crystal & system & theory & shortest Pb–O interatomic distance [angstrom] & E$_{def}$ of the sheet [eV] \\
\hline
single Pb atom on freestanding graphene with an alternating N/O-substituted divacancy of 4 rim atoms & at the saddle point for penetration through the sheet & r²SCAN+rVV10 & 2.35 & 4.64 \\